Calculated properties

Task: estimate the r2SCAN with spin–orbit coupling result for monoclinic Cu2HfTe3 [C2/m, monoclinic].
Answer: spin splitting ΔE_VB 0.00 meV, k-linear spin-splitting coefficient of the valence band 0.00 eV Å, spin splitting Δ_CB 0.00 meV and spin-splitting strength α in the conduction band 0.00 eV Å

Q: What does r2SCAN with spin–orbit coupling give for TlRh(CO3)2 [R-3]?
A: The spin splitting ΔE_VB is 0.00 meV, the k-linear spin-splitting coefficient of the valence band is 0.00 eV Å, the spin splitting Δ_CB is 0.00 meV and the spin-splitting strength α in the conduction band is 0.00 eV Å.

Q: What does r2SCAN with spin–orbit coupling give for monoclinic K2MgSn2S6 [C2/m, monoclinic]?
A: The spin splitting ΔE_VB is 0.00 meV, the k-linear spin-splitting coefficient of the valence band is 0.00 eV Å, the spin splitting Δ_CB is 0.00 meV and the spin-splitting strength α in the conduction band is 0.00 eV Å.

Q: What does r2SCAN with spin–orbit coupling give for Sr2ZnTeS5 [Cmc21]?
A: The spin splitting ΔE_VB is 3 meV, the spin splitting Δ_CB is 10 meV and the spin-splitting strength α in the conduction band is 0.38 eV Å.

Q: What does r2SCAN with spin–orbit coupling give for marcasite-type ruthenium diantimonide?
A: The spin splitting ΔE_VB is 0.00 meV, the k-linear spin-splitting coefficient of the valence band is 0.00 eV Å, the spin splitting Δ_CB is 0.00 meV and the spin-splitting strength α in the conduction band is 0.00 eV Å.

Q: What does r2SCAN with spin–orbit coupling give for monoclinic Li2TiOS2 [P21/c, monoclinic]?
A: The spin splitting ΔE_VB is 0.00 meV, the k-linear spin-splitting coefficient of the valence band is 0.00 eV Å, the spin splitting Δ_CB is 0.00 meV and the spin-splitting strength α in the conduction band is 0.00 eV Å.

Task: estimate the r2SCAN with spin–orbit coupling result for monoclinic Rb2Cd2Te2Se [C2/m, monoclinic].
Answer: spin splitting ΔE_VB 0.00 meV, k-linear spin-splitting coefficient of the valence band 0.00 eV Å, spin splitting Δ_CB 0.00 meV and spin-splitting strength α in the conduction band 0.00 eV Å

Task: estimate the r2SCAN with spin–orbit coupling result for monoclinic RbYGeSe3 [P21/m, monoclinic].
Answer: spin splitting ΔE_VB 0.00 meV, k-linear spin-splitting coefficient of the valence band 0.00 eV Å, spin splitting Δ_CB 0.00 meV and spin-splitting strength α in the conduction band 0.00 eV Å

Q: What does r2SCAN with spin–orbit coupling give for monoclinic BaLaBS4 [P21/m, monoclinic]?
A: The spin splitting ΔE_VB is 0.00 meV, the k-linear spin-splitting coefficient of the valence band is 0.00 eV Å, the spin splitting Δ_CB is 0.00 meV and the spin-splitting strength α in the conduction band is 0.00 eV Å.

Q: What does r2SCAN with spin–orbit coupling give for monoclinic Mg2Pd3O8 [C2/m, monoclinic]?
A: The spin splitting ΔE_VB is 0.00 meV, the k-linear spin-splitting coefficient of the valence band is 0.00 eV Å, the spin splitting Δ_CB is 0.00 meV and the spin-splitting strength α in the conduction band is 0.00 eV Å.

Q: What does r2SCAN with spin–orbit coupling give for triclinic C18H12BrN5O [P-1, triclinic]?
A: The spin splitting ΔE_VB is 0.00 meV, the k-linear spin-splitting coefficient of the valence band is 0.00 eV Å, the spin splitting Δ_CB is 0.00 meV and the spin-splitting strength α in the conduction band is 0.00 eV Å.

Q: What does r2SCAN with spin–orbit coupling give for monoclinic NaAlSi3O8 [Pc, monoclinic]?
A: The spin splitting ΔE_VB is 0.00 meV and the spin splitting Δ_CB is 0.00 meV.

Task: estimate the r2SCAN with spin–orbit coupling result for Cs3OBr [P63/mmc].
Answer: spin splitting ΔE_VB 0.00 meV, k-linear spin-splitting coefficient of the valence band 0.00 eV Å, spin splitting Δ_CB 0.00 meV and spin-splitting strength α in the conduction band 0.00 eV Å

Q: What does r2SCAN with spin–orbit coupling give for rhombohedral K7BaLu2B15O30 [R32, rhombohedral]?
A: The spin splitting ΔE_VB is 9 meV, the k-linear spin-splitting coefficient of the valence band is 0.09 eV Å and the spin splitting Δ_CB is 0.00 meV.

Q: What does r2SCAN with spin–orbit coupling give for monoclinic tantala [C2/m, monoclinic]?
A: The spin splitting ΔE_VB is 0.00 meV, the k-linear spin-splitting coefficient of the valence band is 0.00 eV Å, the spin splitting Δ_CB is 0.00 meV and the spin-splitting strength α in the conduction band is 0.00 eV Å.

Q: What does r2SCAN with spin–orbit coupling give for hexagonal C9H21O4P [P63, hexagonal]?
A: The spin splitting ΔE_VB is 2 meV and the spin splitting Δ_CB is 0.00 meV.